CrNi14Ir in Amm2 | DFT (r2SCAN) | states at Fermi level with spin-orbit coupling 1.09 per eV per atom | cohesive energy with spin-orbit coupling 4.59 eV/atom